{"formula": "orthorhombic Mg3SSe2", "sg": "Imm2", "xc": "PET-MAD-S 1.6 (machine-learned potential)", "lowest zone-centre optic mode frequency (negative when imaginary) [cm-1]": 76.57}
{"formula": "tetragonal ordered CdSe0.5Te0.5", "sg": "P-4m2", "case": "+3% biaxial strain in (001), no Poisson relaxation", "xc": "PBEsol", "lowest zone-centre optic mode frequency (negative when imaginary) [cm-1]": 44.31}